Calculated properties

Crystal	Symmetry	System	Functional	Remark	Result
Zn2SeS	I-42d	-	HSE06 hybrid DFT	-	magnetic moment 0.00 μ_B/atom
AlCu2BS4	I-4	-	r2SCAN meta-GGA	-	bulk modulus 103 GPa
Sc2TlP	R-3m	(10-17) surface	r2SCAN meta-GGA	-	specific surface energy 1.08 J m-2
La4Cu	C2/m	-	r2SCAN meta-GGA	-	V/N 32.7 Å³ per atom
Pr2SeS2	Pnma	temperature: 300	r2SCAN meta-GGA	-	lattice thermal conductivity along the most conductive direction at room temperature (BTE, r2SCAN) 4.11 W/(m·K); Tr(κ_L)/3 of the isotopically pure material at room temperature (BTE, r2SCAN functional) 3.14 W/(m·K); r2SCAN BTE 4ph share of heat-carrying phonon scattering at room temperature 5.2 %; MFP below which phonons contribute 50% of κ_lat at room temperature (r²SCAN, BTE) 26.0 nm; r2SCAN phonon thermal conductivity in the a direction at room temperature from Boltzmann transport theory 2.85 W/(m·K); lattice contribution to the thermal conductivity along b at room temperature (Boltzmann transport, r2SCAN meta-GGA) 4.11 W/(m·K)
copper zinc tungsten oxide (CuZnW2O8)	P-1	-	HSE06, on the structure from r2SCAN	-	high-frequency dielectric constant 4.73
V-Pd compound V7Pd	I4/mmm	-	r2SCAN meta-GGA	-	magnetic moment 0.00 μ_B/atom
(210) B2 InTe surface	-	-	r2SCAN+rVV10	perhaps lowered by a distortion	specific surface energy 0.14 J m-2
strontium gallium oxide (SrGa2O4)	P21/c	(110) facet	r2SCAN meta-GGA	-	specific surface energy 1.15 J m-2
tantalum tin carbide (Ta2SnC)	P63/mmc	(0001) facet	r2SCAN meta-GGA	-	work function 4.91 eV
hafnium zirconium oxide (HfZr4O)	C2/c	(331) facet	r2SCAN meta-GGA	-	specific surface energy 1.90 J m-2
TaSiAs	P4/nmm	-	DFT (PBEsol)	-	bulk modulus 174 GPa
bismuth oxide (Bi4O7)	P-1	-	r2SCAN with independent particles and HSE06's gap, at 589 nm	-	Δn at 589 nm (for hν < direct E_g) 0.132; refractive index n at 589 nm (below the direct band gap) 2.50
Pd3S4	Fd-3m	-	r2SCAN meta-GGA	-	product λ⟨ω²⟩ of EPC constant and mean square phonon frequency in r2SCAN, with any SOC correction 137 meV²; ω_ln 17.3 meV
ThBC	P4122	-	r2SCAN meta-GGA	-	bulk modulus 134 GPa
(10-10) Mn5Si3-type Y5Si3 surface	-	-	r2SCAN meta-GGA	-	specific surface energy 1.39 J m-2
yttrium indium sulfide (YInS3)	P21/m	-	r2SCAN meta-GGA	-	r2SCAN phonon thermal conductivity in the a direction at room temperature from Boltzmann transport theory 1.32 W/(m·K); lattice contribution to the thermal conductivity along b at room temperature (Boltzmann transport, r2SCAN meta-GGA) 2.28 W/(m·K); c-axis phonon thermal conductivity κ_ph at room temperature (Boltzmann transport equation, r²SCAN meta-GGA) 1.46 W/(m·K); MFP below which phonons contribute 50% of κ_lat at room temperature (r²SCAN, BTE) 61.7 nm; Tr(κ_L)/3 of the isotopically pure material at room temperature (BTE, r2SCAN functional) 1.72 W/(m·K); r2SCAN BTE 4ph share of heat-carrying phonon scattering at room temperature 29.4 %
Tm-Cd-Pb compound Tm2CdPb3	Cmmm	(151) facet	r2SCAN meta-GGA	-	work function 3.71 eV
MnAl3	I4/mmm	(213) surface	r2SCAN meta-GGA	-	work function 4.25 eV
scandium selenide (Sc3Se4)	Cmmm	-	linear response in r2SCAN	-	electron-phonon coupling strength 0.23
barium hafnium oxide (Ba4HfO6)	R-3c	-	r2SCAN meta-GGA	-	crystal density 6.80 g cm⁻³; energy relative to the most stable decomposition products 58 meV per atom; E_coh 5.99 eV per atom
bismuth oxide (Bi2O3)	Pccn	-	r2SCAN meta-GGA	-	calculated E_P at the smallest direct gap 0.00 eV
strontium calcium phosphide (Sr2CaP2)	Cmc21	-	Boltzmann equation in r2SCAN+rVV10	-	fractional contribution of intermode tunnelling to κ_ph at room temperature from the phonon Boltzmann equation in r2SCAN 8.00 %; max-to-min anisotropy ratio of the phonon thermal conductivity at room temperature from r²SCAN BTE calculations 1.34; 300 K lattice thermal conductivity (LTC) in the lowest-κ direction from r2SCAN Boltzmann transport calculations 1.74 W/(m·K); r2SCAN Boltzmann-equation mean phonon linewidth relative to frequency at room temperature 2.30 %; average lattice thermal conductivity at room temperature (r2SCAN+rVV10) 1.96 W/(m·K)
AlAg2BSe4	I-4	-	HSE06 hybrid DFT	-	calculated band gap E_g 2.35 eV